Simulation summary

α-cristobalite SiO2(101) with 4.9 F per nm², surface Si atom (bonded to 3 O and F, and to O of the adsorbate; 1.3 Å below the adsorbate-free surface's top heavy atom) beside intact adsorbed AlMe2(OiPr), coverage 0.61 per nm² | r2SCAN+rVV10 | min. Si-O bond distance: 1.63 Å | longest Si–O bond length: 1.89 Å | silicon–fluorine bond length: 1.64 Å | silicon–oxygen bond distance to the adsorbate: 1.72 Å